LDA predicts that Lu₂Sc₂N₂O₃ (Cm, no. 8) (remark: doubtful: it includes the strain energy of another functional's geometry) has a formation enthalpy of -2.95 eV/atom.
MACE-MPA-0+D3(BJ) (machine-learned potential) gives ZnSnO3 (Amm2) a formation enthalpy of -1.48 eV/atom.
PET-OMAD-S (machine-learned potential) predicts that In₄Te₃N (Pm3̄m, no. 221) has a formation enthalpy of 0.28 eV/atom.
LDA predicts that InAlSe₂ (I4/mcm, no. 140) has a formation enthalpy of -0.68 eV/atom.
r2SCAN predicts that BaPdHgIn (R3m, no. 160) has a formation enthalpy of -0.52 eV/atom.
PET-OMat-S (machine-learned potential) gives GaAl₂As₂Bi (Cm, no. 8) a formation enthalpy of -0.22 eV/atom.
HSE06 predicts that TiGeSi (P4/mmm) (remark: doubtful: it includes the strain energy of another functional's geometry) has a formation enthalpy of -0.27 eV/atom.
r2SCAN predicts that OsAgO₄ (I4̄, no. 82) (remark: doubtful: it relaxed to a cell whose proportions differ from the given one's by over 8%) has a formation enthalpy of -0.71 eV/atom.